Computed values

Calculations on rutile zinc fluoride with HSE06+D3 yield a highest Γ-point phonon frequency including LO-TO splitting of 527 cm⁻¹.